Crystal & Space group & Method & Remark & Magnetic moment [μB per atom] \\
\hline
LaCu$_4$P$_2$ & P4$_2$/mnm & LDA & - & 0.0 \\
NiIr$_3$ & I4/mmm & r²SCAN & - & 0.3 \\
KCa$_8$Cu$_7$F$_{32}$ & Cmmm & r2SCAN+U & the magnetic order is undecided & 0.0 \\
Fr$_2$PbO$_2$ & P$\bar{1}$ & r²SCAN & - & 0.0 \\
Cu$_4$SiP$_8$ & I4$_1$/a & HSE06 & - & 0.0 \\
K3Fe2Co10As36 & P-3 & GGA-PBEsol & - & 0.0 \\
Y$_7$Cr$_8$O$_{24}$ & Cm & r²SCAN & - & 0.0 \\
YPd6Sn & Fm-3m & r²SCAN & - & 0.0 \\
Ni$_4$CoTe$_8$ & P$\bar{3}$m1 & r²SCAN & the magnetic order is undecided & 0.0 \\
In2Se5 & C2/c & r2SCAN+rVV10 & - & 0.0 \\
TaVBC & Cmcm & GGA-PBEsol & - & 0.0 \\
ordered W$_{0.75}$Mo$_{0.25}$Se$_2$ & P$\bar{6}$m2 & r2SCAN+rVV10 & - & 0.0 \\
Lu$_{16}$W$_7$ReO$_{47}$N & P1 & r2SCANh & - & 0.0 \\
Pt$_{11}$Ge$_6$ & Amm2 & GGA-PBEsol & - & 0.0 \\
K$_2$NaAu & Cmcm & r2SCAN+rVV10 & - & 0.0 \\
Ca$_7$Cd$_4$As$_4$Te$_5$ & R$\bar{3}$m & r2SCAN+rVV10 & - & 0.0 \\
TiNb$_3$O$_4$ & P$\bar{3}$m1 & r²SCAN & - & 0.0 \\
ScHfFe$_3$Al & P6$_3$mc & r²SCAN & - & 0.0 \\
IrCu$_3$ & P2/c & r²SCAN & - & 0.0 \\
aluminum arsenide (AlAs) & P6$_3$ & r2SCAN+rVV10 & - & 0.0 \\
bismuth disulfide (BiS$_2$) & C2/m & vdW-DF-cx & - & 0.0 \\
Y12MgCo35B24 & Cmmm & r²SCAN & the magnetic order is undecided & 0.1 \\
UV$_2$O$_7$(SeO$_3$) & P$\bar{1}$ & r2SCAN+rVV10 & - & 0.0 \\
Ni3O4 & Cmmm & r2SCAN+U & - & 0.0 \\
Sr$_2$Ca$_3$V$_3$O$_{13}$ & P$\bar{6}$ & r2SCAN+U & - & 0.0 \\
SrCaU2O8 & P2/m & r²SCAN & - & 0.0 \\
Ba$_3$PbBi$_4$O$_{12}$ & P1 & PBE0 & - & 0.0 \\
K$_7$In$_7$Al$_2$S$_{16}$ & P1 & r2SCAN+rVV10 & - & 0.0 \\
KMn$_5$Ge$_3$ & P4/mmm & r²SCAN & - & 1.3 \\
ZnMoTeO6 & P21212 & r2SCAN+D4 & - & 0.0 \\
Sr4CuFe3O12 & Im-3m & r²SCAN & - & 0.5 \\
Bi$_7$Se$_{11}$ & R$\bar{3}$m & optB88-vdW & - & 0.0 \\